Computed values

We ran DFT-HSE06 on one Cl atom replacing one O atom in amorphous In-Zn oxide (In:Zn atomic ratio 2:1) (O site initially coordinated by four In (2.13, 2.17, 2.18, 2.24 Å), Fermi level at the CBM, chemical potentials from ½Cl$_{2}$ and ½O$_{2}$) (remark: a learned potential made the glass; not checked against measurements; one site in one model) and found that its E$_{f}$ (q = +1) is 1.34 eV.

We ran HSE06 + a hydrogenic model with r2SCAN's band mass on Ta on Ga's site in ZnInGaO4 [R3m] (remark: spin-orbit coupling matters here, and is left out; less sure for a partly filled d or f shell; the host's gap may be too narrow) and found that its charge-state transition level (2+/1+) referenced to the VBM is 2.93 eV, its charge-state transition level (2+/1+) under the CBM is 0.11 eV, its charge-state transition level (1+/0) referenced to the VBM is 3.01 eV and its donor ionization energy (1+/0) is 0.03 eV.

We ran r2SCAN+rVV10 on a wurtzite AlN(0001) film sandwiched between two Nb(110) electrodes under short-circuit boundary conditions (8 cation planes thick, bcc Nb strained to fit the film, abrupt single-domain model, planes counted from the interface that the polarization points away from) (remark: not checked against measurements) and found that its cation ⟨q$_{Bader}$⟩ in cation layer 7 is 2.40 e and its cation ⟨q$_{Bader}$⟩ in cation layer 8 is 1.83 e.

When the reaction TiCpCl3* + H* → TiCl3* + CpH* on N/Ti-terminated TiN(100) is calculated with RPBE//rev-vdW-DF2 (remark: the saddle is only one stage's, and another may be higher; a lower minimum lies just before the saddle; DFT didn't follow the whole path), the barrier height from the separately adsorbed reactants is 0.71 eV.